Within r²SCAN, W3B2 in P4/mbm is found to have a resistivity from phonons at 300 K (in the basal plane) of 19.47 μΩ cm, a resistivity from phonons at 300 K (along c) of 27.14 μΩ cm, an electron-phonon coupling constant λ of 0.723 and an electrons' mean free path at 300 K of 4.828 nm.
Ta₂NiAl₃ in P6₃/mmc was studied in r²SCAN, where its resistivity from phonons at 300 K (in the basal plane) equals 31.56 μΩ cm, its resistivity from phonons at 300 K (along c) equals 9.517 μΩ cm, its electron-phonon coupling constant λ equals 0.145 and its electrons' mean free path at 300 K equals 13.51 nm.